DFT results

Q: What does DFT (LDA) give for the (1 1 1) RuIr$_3$ surface [#221] (4.4 Å thick) (remark: doubtful: it includes the strain energy of another functional's geometry)?
A: The surface energy per unit area is 3.33 J m-2.

Task: estimate the DFT (r2SCAN) result for the (1 0 1) NbRu$_3$Ge$_2$ surface [#123] (8.6 Å thick).
Answer: surface energy per unit area 2.02 J m-2

Q: What does DFT (LDA) give for the (1 0 0) Ag$_7$Cu$_2$ surface [#12] (13.0 Å thick) (remark: doubtful: it includes the strain energy of another functional's geometry)?
A: The surface energy per unit area is 1.50 J m-2.

Q: What does EAM (force field) give for the (1 1 0) Fe$_2$CoPt$_3$ surface [#10] (9.2 Å thick)?
A: The surface energy per unit area is 2.78 J m-2.

Q: What does rev-vdW-DF2 give for the (1 0 0) LaPtGa$_2$Al surface [#44] (4.3 Å thick) (remark: doubtful: it includes the strain energy of another functional's geometry)?
A: The surface energy per unit area is 1.39 J m-2.

Task: estimate the r2SCAN+SOC result for the (100) surface of V8Ir [I4/mmm] (8.9 Å film) (remark: doubtful: it includes the strain energy of another functional's geometry).
Answer: surface energy per unit area 3.16 J m-2

Task: estimate the hybrid DFT (HSE06) result for LaOSe2Te(101) surface [#129] (7.9 Å film) (remark: doubtful: it includes the strain energy of another functional's geometry).
Answer: surface energy per unit area 0.58 J m-2

Q: What does DFT (LDA) give for the (1 0 0) SrZnSb$_2$ surface [#139] (10.9 Å thick) (remark: doubtful: it includes the strain energy of another functional's geometry)?
A: The surface energy per unit area is 0.84 J m-2.

Task: estimate the HSEsol result for the (1 1 0) Mn$_3$Ni$_2$ surface [#123] (7.8 Å thick) (remark: doubtful: it includes the strain energy of another functional's geometry).
Answer: surface energy per unit area 1.88 J m-2

Task: estimate the HSE12s+SOC result for the (100) surface of GaAl4PAs4 [Imm2] (6.0 Å film) (remark: doubtful: it includes the strain energy of another functional's geometry).
Answer: surface energy per unit area 0.90 J m-2

Q: What does DFT (r2SCAN) give for the (11$\bar{2}$0) SrCaNi$_3$ surface [#156] (8.0 Å thick)?
A: The surface energy per unit area is 1.05 J m-2.

Q: What does r2SCAN+rVV10 give for the (11$\bar{2}$0) CsMnVCl$_6$ surface [#149] (6.3 Å thick) (remark: doubtful: it includes the strain energy of another functional's geometry)?
A: The surface energy per unit area is 0.19 J m-2.